At the DD-PBE0 level, P on the S site (PS) (6-fold site) in ZrMg$_6$S$_8$ in I4/mmm (1 out of 16) (remark: doubtful) shows a calculated largest spacing between adjacent energy levels near the Fermi level of 1.868 eV, a net spin magnetic moment per cell of 1 μB and a maximum local spin moment of 0.284 μB.